crystal; system; method; Ni–ligand Wiberg bond order (O donor); Wiberg index for the nickel–hydroxide bond; minimum nickel–water Wiberg bond index; maximum Ni–OH₂ Wiberg bond index
aqueous [Ni(HO2)(OH)(H2O)4]; "octahedral, triplet, ligand bound by 1 O, protonated at O; ligand, in any protonation state: peroxide"; ωB97M-V/SMD//B3LYP-D4 with no outer waters; 0.26; 0.25; 0.13; 0.14